Simulation summary

- Rb5NdO4 (space group Pmmn): DD-RSH-CAM (remark: 4f levels left out) calculated excess of the smallest direct bandgap over the fundamental bandgap at the DD-RSH-CAM level 0.00 eV
- GeSi₂Se₆ (space group C2/c): DD-RSH-CAM with spin-orbit coupling calculated excess of the smallest direct bandgap over the fundamental bandgap at the DD-RSH-CAM level 0.00 eV
- Ba2Sr(AsO4)2 (space group R-3m): DD-RSH-CAM with spin-orbit coupling calculated excess of the smallest direct bandgap over the fundamental bandgap at the DD-RSH-CAM level 0.22 eV
- Ag₂HgSiSe₂S₂ (space group C2): DD-RSH-CAM with spin-orbit coupling calculated excess of the smallest direct bandgap over the fundamental bandgap at the DD-RSH-CAM level 0.16 eV
- BiSc₃S₆ (space group P2₁/m): DD-RSH-CAM with spin-orbit coupling calculated excess of the smallest direct bandgap over the fundamental bandgap at the DD-RSH-CAM level 0.11 eV
- LuGaO₃ (space group P6₃cm): DD-RSH-CAM with spin-orbit coupling calculated excess of the smallest direct bandgap over the fundamental bandgap at the DD-RSH-CAM level 0.05 eV
- BaSn₃S₄ (space group Pm): DD-RSH-CAM with spin-orbit coupling calculated excess of the smallest direct bandgap over the fundamental bandgap at the DD-RSH-CAM level 0.00 eV
- SiO₂ (space group I4̄2d): DD-RSH-CAM calculated excess of the smallest direct bandgap over the fundamental bandgap at the DD-RSH-CAM level 0.00 eV
- zinc blende MgS: DD-RSH-CAM calculated excess of the smallest direct bandgap over the fundamental bandgap at the DD-RSH-CAM level 0.00 eV
- Ca₃BN₃ (space group P4/mmm): DD-RSH-CAM calculated excess of the smallest direct bandgap over the fundamental bandgap at the DD-RSH-CAM level 0.01 eV
- scheelite CaWO₄: DD-RSH-CAM with spin-orbit coupling calculated excess of the smallest direct bandgap over the fundamental bandgap at the DD-RSH-CAM level 0.00 eV
- CClF₃ (space group Cmc2₁): DD-RSH-CAM calculated excess of the smallest direct bandgap over the fundamental bandgap at the DD-RSH-CAM level 0.00 eV
- Mg₄Te₃S (space group Pmm2): DD-RSH-CAM with spin-orbit coupling calculated excess of the smallest direct bandgap over the fundamental bandgap at the DD-RSH-CAM level 0.00 eV
- HgZnO₂ (space group R3̄m): DD-RSH-CAM with spin-orbit coupling calculated excess of the smallest direct bandgap over the fundamental bandgap at the DD-RSH-CAM level 0.13 eV
- Zn2SiO5 (space group Imm2): DD-RSH-CAM with spin-orbit coupling calculated excess of the smallest direct bandgap over the fundamental bandgap at the DD-RSH-CAM level 0.04 eV
- Sm₃InS₆ (space group Pnnm): DD-RSH-CAM (remark: 4f levels left out) calculated excess of the smallest direct bandgap over the fundamental bandgap at the DD-RSH-CAM level 0.00 eV
- CaCl2 (space group Pbca): DD-RSH-CAM calculated excess of the smallest direct bandgap over the fundamental bandgap at the DD-RSH-CAM level 0.00 eV
- MgCdO2 (space group R-3m): DD-RSH-CAM with spin-orbit coupling calculated excess of the smallest direct bandgap over the fundamental bandgap at the DD-RSH-CAM level 0.51 eV
- CaZn₄O₅ (space group P3m1): DD-RSH-CAM with spin-orbit coupling calculated excess of the smallest direct bandgap over the fundamental bandgap at the DD-RSH-CAM level 0.00 eV
- MgCd₂S₃ (space group Cmc2₁): DD-RSH-CAM with spin-orbit coupling calculated excess of the smallest direct bandgap over the fundamental bandgap at the DD-RSH-CAM level 0.00 eV
- chalcopyrite BeSnAs₂ (space group I4̄2d): DD-RSH-CAM with spin-orbit coupling calculated excess of the smallest direct bandgap over the fundamental bandgap at the DD-RSH-CAM level 0.17 eV
- Mg2Ge2As3P (space group C2): DD-RSH-CAM with spin-orbit coupling calculated excess of the smallest direct bandgap over the fundamental bandgap at the DD-RSH-CAM level 0.00 eV
- PbZrO₃ (space group Amm2): DD-RSH-CAM with spin-orbit coupling calculated excess of the smallest direct bandgap over the fundamental bandgap at the DD-RSH-CAM level 0.35 eV
- AgCd₂InS₄ (space group Cm): DD-RSH-CAM with spin-orbit coupling calculated excess of the smallest direct bandgap over the fundamental bandgap at the DD-RSH-CAM level 0.00 eV